{"compound": "InGaZnO4 in the amorphous phase", "system": "O atom (neighbours Ga at 1.85 Å (which has 4 O), Zn at 2.00 Å (4 O), In at 2.09 Å (6 O), Zn at 2.14 Å (5 O); 2.42 Å from the defect) at interstitial H (charge -1; as H on metal; nearest metals Zn at 1.6 Å, Zn at 1.7 Å, Ga at 2.5 Å, Ga at 2.8 Å and In at 3.5 Å)", "method": "HSE06 on r²SCAN geometries", "remark": "such values missed their lab check; a learned potential made the glass; usually not the lowest form at this charge; includes a lasting rearrangement of the glass", "C_Q (e²qQ/h) of ¹⁷O [MHz]": -2.56, "asymmetry parameter η of the electric field gradient tensor": 0.25}